Calculated properties

Within HISS, TaPt2S3Se3 (Cm) is found to have a calculated bandgap energy of 0.00 eV.

Within DFT-r2SCAN, Y3ScGa2Se6 (Cm) is found to have a calculated bandgap energy of 0.00 eV.

The (11-20) surface plane of cesium lithium bismuth bromide CsLi2BiBr6 (R-3) (10.4 Å thick film) was studied in HISS, where its calculated bandgap energy equals 4.14 eV.

a (001)-oriented PtSTe surface (P2_1/m) (13.4 Å thick film) was studied in DFT-PBEsol, where its calculated bandgap energy equals 0.00 eV.

a (110)-oriented intermetallic Y3AgCu2 surface (P4/mmm) (4.9 Å thick film) was studied in N12, where its calculated bandgap energy equals 0.00 eV.

Nb4C2SiGe (P-6m2) was studied in HISS, where its calculated bandgap energy equals 0.00 eV.

Within DFT-HSE06, a (10-10)-oriented Na3Ba3AsSb2 surface (P-62m) (7.2 Å thick film) is found to have a calculated bandgap energy of 0.72 eV.

Within DFT-r2SCAN, Al3BNP3 (P1) is found to have a calculated bandgap energy of 0.58 eV.

Within r2SCAN+D3(BJ), V2Sn2S5Se3 (Cm) is found to have a calculated bandgap energy of 0.00 eV.

SrCaGe4O10 (P1) was studied in GW (G0W0 from r2SCAN), where its calculated bandgap energy equals 5.03 eV.

Within DFT-HSE06, Ni6Ag2Co3CuSn4 (Cm) is found to have a calculated bandgap energy of 0.00 eV.

Within PBEsol+DMFT, Cr2SbTe6 (P-31m) (remark: not the ground state) is found to have a calculated bandgap energy of 0.00 eV.

Within HSE12, the (100) surface of YIrPtSi2 (P4/nmm) (6.1 Å film) is found to have a calculated bandgap energy of 0.00 eV.

intermetallic LaPdIn (P-62m) was studied in r2SCAN+SOC, where its calculated bandgap energy equals 0.00 eV.

Within HISS, intermetallic Nb3W (R-3m) is found to have a calculated bandgap energy of 0.00 eV.

Within DFT-HSE06, the (100) surface of Pt5Au4 (I4/mmm) (8.5 Å film) is found to have a calculated bandgap energy of 0.00 eV.